Simulation summary

crystal & symmetry & method & volume per atom [Å^3/atom] \\
\hline
ordered Ba0.5Sr0.5RuO3 & Imm2 & DFT-PBEsol & 12.3 \\